DFT results

Task: estimate the r2SCAN+rVV10 with HSE06 band edges result for H vacancy in C9H6CrO3 (P21/m) (site 4f at 0.47 0.14 0.86).
Answer: acceptor ionization energy (0/-1) 2.68 eV and acceptor level (0/-1) below E$_{c}$ 1.50 eV

Task: estimate the r2SCAN meta-GGA result for a substitutional sulfur impurity at the nitrogen site paired with a substitutional oxygen impurity at the nitrogen site in cubic boron nitride.
Answer: transition level (+2/0) above E$_{v}$ 3.76 eV

Task: estimate the HSE06 hybrid DFT result for a substitutional tellurium impurity at the arsenic site in RbGe$_{3}$As$_{3}$ (Pnma) (4c site (0.12, 0.25, 0.42)).
Answer: transition level (+1/-1) above E$_{v}$ 0.95 eV and transition level (+1/-1) below E$_{c}$ 0.27 eV

Q: What does HSE06 hybrid DFT give for interstitial H in CaHfTi2O7 (P-1)?
A: The donor level (+1/0) above E$_{v}$ is 3.86 eV, the donor ionization energy (+1/0) is 0.77 eV, the acceptor ionization energy (0/-1) is 4.12 eV and the acceptor level (0/-1) below E$_{c}$ is 0.51 eV.

Q: What does r2SCAN+rVV10 with HSE06 band edges give for a native sulfur interstitial in ordered Mg$_{0.2}$Cd$_{0.8}$S (I$\bar{4}$)?
A: The double donor level (+2/+1) above E$_{v}$ is 0.26 eV, the double donor level (+2/+1) below E$_{c}$ is 2.33 eV, the donor level (+1/0) above E$_{v}$ is 0.56 eV and the donor ionization energy (+1/0) is 2.02 eV.

Q: What does r2SCAN with HSE06 band edges give for a substitutional cobalt impurity at the magnesium site in ordered Mg$_{0.5}$Cd$_{0.5}$SiP$_{2}$ (I$\bar{4}$)?
A: The donor level (+1/0) above E$_{v}$ is 0.26 eV, the donor ionization energy (+1/0) is 1.85 eV, the acceptor ionization energy (0/-1) is 1.59 eV and the acceptor level (0/-1) below E$_{c}$ is 0.53 eV.

Task: estimate the r2SCAN with HSE06 band edges result for a substitutional carbon impurity at the oxygen site in silver cobaltite (P6$_{3}$/mmc) (4f site at (1/3, 2/3, 0.16)) (remark: further charges may be stable).
Answer: double acceptor level (-1/-2) above E$_{v}$ 2.31 eV and double acceptor level (-1/-2) below E$_{c}$ 0.45 eV

Q: What does HSE06 hybrid DFT give for a substitutional cadmium impurity at the indium site paired with a substitutional carbon impurity at the phosphorus site in indium monophosphide (remark: C_P–Cd_In can rearrange into a lower defect)?
A: The double acceptor level (-1/-2) above E$_{v}$ is 0.52 eV and the double acceptor level (-1/-2) below E$_{c}$ is 0.83 eV.